{"compound": "tetragonal Fe6GaGe", "space_group": "P4/mmm", "method": "SevenNet-0 (machine-learned potential)", "remark": "without LO-TO splitting", "highest phonon wavenumber at q = 0 (without LO–TO splitting) [cm-1]": 226}
{"compound": "tetragonal BaSb5O8", "space_group": "P4/m", "method": "PBEsol", "remark": "without LO-TO splitting", "highest phonon wavenumber at q = 0 (without LO–TO splitting) [cm-1]": 650}
{"compound": "orthorhombic Ca2MgAu2", "space_group": "Immm", "method": "r2SCAN", "remark": "without LO-TO splitting", "highest phonon wavenumber at q = 0 (without LO–TO splitting) [cm-1]": 248}
{"compound": "trigonal SrNiTeO6", "space_group": "P312", "method": "MACE-MPA-0+D3(BJ) (machine-learned potential)", "remark": "without LO-TO splitting", "highest phonon wavenumber at q = 0 (without LO–TO splitting) [cm-1]": 653}
{"compound": "tetragonal Ta5W4", "space_group": "I4/mmm", "method": "PET-OMat-S (machine-learned potential)", "remark": "without LO-TO splitting", "highest phonon wavenumber at q = 0 (without LO–TO splitting) [cm-1]": 180}
{"compound": "TiTa3Co7Cu", "space_group": "P3m1", "method": "PET-OMat-S (machine-learned potential)", "remark": "without LO-TO splitting", "highest phonon wavenumber at q = 0 (without LO–TO splitting) [cm-1]": 358}
{"compound": "monoclinic Ga2PAs", "space_group": "Cm", "method": "PBEsol", "remark": "without LO-TO splitting", "highest phonon wavenumber at q = 0 (without LO–TO splitting) [cm-1]": 362}
{"compound": "triclinic C14H14N4O4", "space_group": "P-1", "system": "at 1 GPa", "method": "r²SCAN+D3(BJ)", "remark": "without LO-TO splitting", "highest phonon wavenumber at q = 0 (without LO–TO splitting) [cm-1]": 3229}
{"compound": "MgTi2C", "space_group": "R3m", "method": "SevenNet-0 (machine-learned potential)", "remark": "without LO-TO splitting", "highest phonon wavenumber at q = 0 (without LO–TO splitting) [cm-1]": 503}
{"compound": "Cd5ZnSe5Te", "space_group": "P3", "method": "Stillinger-Weber (force field)", "remark": "without LO-TO splitting", "highest phonon wavenumber at q = 0 (without LO–TO splitting) [cm-1]": 297}
{"compound": "orthorhombic C6H2Br2N2O", "space_group": "P212121", "system": "at 2 GPa", "method": "rVV10", "remark": "without LO-TO splitting", "highest phonon wavenumber at q = 0 (without LO–TO splitting) [cm-1]": 3147}
{"compound": "triclinic C52H46O4", "space_group": "P-1", "system": "at 4 GPa", "method": "r²SCAN+D3(BJ)", "remark": "doubtful: the cell isn't fully relaxed; without LO-TO splitting", "highest phonon wavenumber at q = 0 (without LO–TO splitting) [cm-1]": 3296}
{"compound": "trigonal Zn3Al3Si2TaO14", "space_group": "P321", "method": "PBEsol", "remark": "without LO-TO splitting", "highest phonon wavenumber at q = 0 (without LO–TO splitting) [cm-1]": 977}
{"compound": "monoclinic Cu2HgSiTe3S", "space_group": "Pc", "method": "PET-MAD-S 1.6+D3(BJ) (machine-learned potential)", "remark": "without LO-TO splitting", "highest phonon wavenumber at q = 0 (without LO–TO splitting) [cm-1]": 463}
{"compound": "Ag2BaNb2O7", "space_group": "I4/mmm", "method": "MACE-MPA-0 (machine-learned potential)", "remark": "without LO-TO splitting", "highest phonon wavenumber at q = 0 (without LO–TO splitting) [cm-1]": 694}
{"compound": "orthorhombic Cs2Na2HfS4", "space_group": "C222", "method": "MACE-MPA-0 (machine-learned potential)", "remark": "without LO-TO splitting", "highest phonon wavenumber at q = 0 (without LO–TO splitting) [cm-1]": 361}
{"compound": "monoclinic BaPdGa", "space_group": "P21/c", "method": "SevenNet-0 (machine-learned potential)", "remark": "without LO-TO splitting", "highest phonon wavenumber at q = 0 (without LO–TO splitting) [cm-1]": 215}
{"compound": "orthorhombic Al5CoPd3Pt", "space_group": "Pmm2", "method": "MACE-MPA-0 (machine-learned potential)", "remark": "without LO-TO splitting", "highest phonon wavenumber at q = 0 (without LO–TO splitting) [cm-1]": 332}
{"compound": "rhombohedral CdZnTe2", "space_group": "R3m", "system": "-3% biaxial strain in the (0001) plane, other dimensions held", "method": "optB88-vdW", "remark": "without LO-TO splitting", "highest phonon wavenumber at q = 0 (without LO–TO splitting) [cm-1]": 187}
{"compound": "rhombohedral La8P3NS3", "space_group": "R-3m", "method": "PET-OMat-S (machine-learned potential)", "remark": "without LO-TO splitting", "highest phonon wavenumber at q = 0 (without LO–TO splitting) [cm-1]": 290}
{"compound": "trigonal TiAgB", "space_group": "P-3m1", "method": "MACE-MPA-0 (machine-learned potential)", "remark": "without LO-TO splitting", "highest phonon wavenumber at q = 0 (without LO–TO splitting) [cm-1]": 821}
{"compound": "cubic TaCoSi", "space_group": "F-43m", "method": "PBEsol", "remark": "without LO-TO splitting", "highest phonon wavenumber at q = 0 (without LO–TO splitting) [cm-1]": 342}
{"compound": "monoclinic VNi5", "space_group": "C2/m", "method": "PBEsol", "remark": "without LO-TO splitting", "highest phonon wavenumber at q = 0 (without LO–TO splitting) [cm-1]": 285}
{"compound": "tetragonal TaSi5C6", "space_group": "P-4m2", "method": "GFN1-xTB (tight binding)", "remark": "without LO-TO splitting", "highest phonon wavenumber at q = 0 (without LO–TO splitting) [cm-1]": 765}